r2SCAN on r2SCAN+rVV10 geometries gives a surface Hf atom (bonded to 5 O, and to N of the adsorbate; 0.9 Å below the adsorbate-free surface's top heavy atom) beside intact adsorbed N2 on clean monoclinic HfO2(001) slab (surface concentration Γ = 0.95 nm⁻²) (remark: the surface is metastable, as it has a lower form) a Bader charge on Hf in the ground state of 2.59 e and a Bader charge of Hf with the core hole (hole charge included) of 2.73 e.
rev-vdW-DF2//r2SCAN+rVV10 gives Hf(NMe2)4 adsorbed on AlN(10-10), with one OH on each top Al and one H on each top N (coverage 1.08 × 10¹⁴ cm⁻², molecular state) (remark: not checked against measurements; the surface is metastable, as it has a lower form; at best metastable, as a reacted form is lower in r2SCAN+rVV10) a binding energy to the surface (negative if bound) of -1.11 eV.